First-principles data

InBi (P-6m2, #187), (11-20) facet, thickness t = 15.4 Å; r2SCAN; work function 3.79 eV
LaSc2Al3 (P4/mmm, #123), (110) facet, thickness t = 12.2 Å; LDA; work function 3.63 eV
AgCu2AuSn2 (Cmcm, #63), (010) facet, thickness t = 12.6 Å; r2SCAN+SOC (remark: doubtful); work function 4.42 eV
HfNiGe (P63mc, #186), (10-10) facet, thickness t = 10.5 Å; r2SCAN; work function 4.92 eV